PBEsol predicts that Si transport along the Σ9 (221) symmetric [1-10]-tilt grain boundary in face-centered cubic Cu (remark: the same calculation in r2SCAN missed its lab check) has a migration barrier of the pair of substitutional Si and a vacancy on Cu sites (along [1-10]) of 0.58 eV, a migration barrier of the pair of substitutional Si and a vacancy on Cu sites (along [11-4]) of 0.80 eV, a migration barrier of the Si interstitial or interstitialcy (along [1-10]) of 0.45 eV and a migration barrier of the Si interstitial or interstitialcy (along [11-4]) of 0.70 eV.